DFT results

Within RPBE + a wind-force scattering model, the exchange of a solute Cr atom with a neighboring Mo vacancy in Mo (Im-3m) (jump vector (0.5, 0.5, 0.5) in fractional coordinates, jump length 2.73 Å) (remark: the same calculation in r2SCAN missed its lab check; the functionals differ widely; its sign is often wrong in transition metals) is found to have an electron-wind coefficient K = Z*_wind ρ for current along the jump (negative for a push along the electron flow) of -100 μΩ-cm.
Within RPBE + a wind-force scattering model, the jump of one solute Ge atom into a neighboring Ru vacancy in Ru (P63/mmc) (2.64 Å jump with fractional vector 0.33, 0.67, 0.5) (remark: the same calculation in r2SCAN missed its lab check; its sign is often wrong in transition metals) is found to have an electron-wind coefficient K = Z*_wind ρ for current along the jump (negative for a push along the electron flow) of 88 μΩ-cm.
Within r2SCAN + a wind-force scattering model, the jump of one solute Rh atom into a neighboring Au vacancy in Au (Fm-3m) (2.92 Å jump with fractional vector 0, 0.5, 0.5) (remark: this method missed its lab check; may depend on the cell's size) is found to have an electron-wind coefficient K = Z*_wind ρ for current along the jump (negative for a push along the electron flow) of -249 μΩ-cm.